Computed values

Fe₂Ir(103) (space group I4/mmm, #139) / r²SCAN / work function: 4.98 eV